DFT results

Crystal	Symmetry	Case	Method	Calculated band gap [eV]
orthorhombic AuSn2Sb2	Aea2	-1% biaxial strain in the (001) plane	DFT (PBE)	0.00